Within DFT-PBEsol, hexagonal IrRhCu<sub>6</sub> (space group P-6m2) is found to have a DOS near E<sub>F</sub> (about ±0.4 eV) of 0.837 states/eV per atom.
Within DFT (LDA), a molybdenum dopant on a tungsten site in hexagonal tungsten carbide (space group P-6m2) (5.56% Mo doping) is found to have a DOS near E<sub>F</sub> (about ±0.4 eV) of 0.165 states/eV per atom.